First-principles data

PET-OMat-S (machine-learned potential) run on VPd₅Au₂ in I4/mmm, tetragonal finished: bulk modulus = 160 GPa
evGW0@r2SCAN run on InAlPSb in Cc, (010) surface, 4.2 Å film finished: calculated energy band gap = 3.32 eV